Calculations on rock-salt SrSe in Fm-3m with r2SCAN+rVV10 and r2SCAN yield an average longitudinal optical (LO) phonon energy of 26 meV.